With r²SCAN, we obtain for ferruccite (NaBF4) in Cmcm an n-type DOS effective mass of 0.63 m0, an effective density of states at the conduction band edge at 300 K of 1.3e+19 cm⁻³, a spacing of the two lowest CBs of 2.94 eV, an effective mass of holes of 8.0 m0, a hole DOS effective mass of 12 m0 and a valence band effective density of states N_v at 300 K of 1.1e+21 cm⁻³.
With r²SCAN, we obtain for monoclinic ordered K1.5Na0.5MoO4 in C2/c an elastic stiffness C44 of 16.3 GPa, an elastic stiffness C55 of 13.1 GPa, an elastic stiffness C66 of 19.6 GPa, an elastic stiffness C15 of 3.2 GPa, an elastic stiffness C25 of 3.8 GPa and an elastic stiffness C35 of 4.8 GPa.